Simulation summary

With r2SCAN, we obtain for Pr2Ni12P7 (P-6) an average volume per atom of 12.7 Å³/atom.
With r2SCAN, we obtain for Ca3Fe4Ge4 (I-43m) a ⟨V_Bader⟩(Ca) of 14.5 Å3, a ⟨V_Bader⟩(Fe) of 14.1 Å3 and a ⟨V_Bader⟩(Ge) of 27.2 Å3.
With r2SCAN, we obtain for CeRuB2 (Pnma) (remark: metallic, and in good metals electrons carry most of the heat) a B/G of 2.08, a longitudinal wave velocity of 6.05 km/s, a transverse speed of sound of 3.28 km/s, an average elastic wave velocity v_m of 3.66 km/s, a Debye temperature of 465 K and a minimum lattice thermal conductivity of 1.3 W/(m K).
With r2SCAN, we obtain for Nb5Ru10ZnB4 (P4/m) an unscreened Drude plasma frequency ħω_p of 3.36 eV, a smallest principal Drude plasma energy ħω_p of 2.35 eV, an opaque-surface solar absorptance α_sol of 45 %, a daylight transmittance of a 10 nm film of 12 %, a bandwidth of hyperbolic dispersion of 0.00 eV and a mean interband ε″ (800–2500 nm) of 18.
With r2SCAN, we obtain for Zr2Be2Cd (Cmmm) an electric field gradient V_zz at Zr of 2.53 ×10²¹ V/m², an EFG asymmetry (Zr) of 0.48, a Zr quadrupolar coupling magnitude of 10.8 MHz, a position of the highest-frequency peak in the zirconium NQR spectrum of 3.10 MHz, an electric field gradient V_zz at Be of -0.18 ×10²¹ V/m² and an EFG asymmetry (Be) of 0.06.
Calculations on NbWCr4 (F-43m) with r2SCAN yield an absorption cross section per particle volume (C_abs/V) for a small sphere immersed in water, 400 to 700 nm of 8.0 μm²/μm³ and an absorption cross section per particle volume (C_abs/V) for a small sphere immersed in water, 700 to 1350 nm of 3.0 μm²/μm³.
With r2SCAN, we obtain for CaIr2GaP (P4/nmm) a real part of the dielectric function at 633 nm of 0.80 and an ε_2 at 633 nm of 15.
With r2SCAN, we obtain for Mg3Pt2In (Fd-3m) a G of 33.1 GPa, a Young's modulus of 88.8 GPa, a Poisson ratio (ν) of 0.34, a theoretical density of 8.46 g/cm^3, a bulk modulus (K) of 93.7 GPa and a universal anisotropy of 0.49.
Calculations on Sc5AgGa4 (P4/mmm) with r2SCAN yield a G of 37.5 GPa, a Young's modulus of 98.0 GPa, a Poisson ratio (ν) of 0.31, a theoretical density of 5.37 g/cm^3, a bulk modulus (K) of 85.1 GPa and a universal anisotropy of 3.6.
Calculations on ZnIn2Ga (R3m) with r2SCAN yield a G of 9.7 GPa, a Young's modulus of 27.1 GPa, a Poisson ratio (ν) of 0.40, a theoretical density of 6.70 g/cm^3, a bulk modulus (K) of 42.5 GPa and a universal anisotropy of 0.21.
Calculations on Sc2InIrO8 (Cmmm) with HSE06 yield a theoretical bandgap of 0.73 eV.
With r2SCAN, we obtain for Sc3PdCu2Al3 (P-62m) a CIELAB lightness of 79, a CIE a* of -1, a yellowness (b*) of 1 and a C* (CIELAB color) of 2.
With r2SCAN, we obtain for Sc2PtZn16 (R3m) a first-neighbor distance r(Zn–Zn) of 2.48 angstrom, a minimum platinum–zinc bond distance d_min of 2.62 angstrom, a minimum scandium–platinum bond distance d_min of 2.94 angstrom and a minimum scandium–zinc bond distance d_min of 2.98 angstrom.
With r2SCAN, we obtain for Rh2Pd2Pt3 (C2/m) a formation energy from the elements of -0.01 eV atom⁻¹.
Calculations on Tl2USnTe4 (P2/m) with r2SCAN+rVV10 yield an average volume per atom of 34.9 Å³/atom.
With r2SCAN+U, we obtain for LiCdMoF6 (P-31c) a K_0 of 72 GPa.
Calculations on RaReO4 (I41/a) with r2SCAN yield an energy separation to the next valence band of the same spin of 0.00 eV.
Calculations on Li2In2GeSe6 (Cc) with r2SCAN+rVV10 yield a K_0 of 27 GPa.
Calculations on Mg3FeAl12Si4O24(BO3)4 (Pm) with r2SCAN+U yield a second-order elastic constant C11 of 351 GPa, a second-order elastic constant C12 of 131 GPa, a second-order elastic constant C13 of 79.0 GPa, a second-order elastic constant C22 of 294 GPa, a second-order elastic constant C23 of 55.5 GPa and a second-order elastic constant C33 of 250 GPa.
With r2SCAN, we obtain for Mg2OSe (Pmmn) an electron effective mass m* of 0.27 m0.
With r2SCAN, we obtain for Y2W3Si4 (P21/c) a second-order elastic constant C46 of -1.2 GPa.
With r2SCAN, we obtain for BaMg2Ir (Cmcm) a K_0 of 41 GPa.
With r2SCAN, we obtain for Rh3PtBi4 (P2/m) a ⟨V_Bader⟩(Rh) of 19.0 Å3, a ⟨V_Bader⟩(Pt) of 22.1 Å3 and a ⟨V_Bader⟩(Bi) of 23.2 Å3.
Calculations on RuO2F (Pnna) with r2SCAN yield a conduction-band effective mass along a of 3.8 m0, an effective electron mass in the b direction of 5.4 m0 and an electron m* (∥ c) of 44 m0.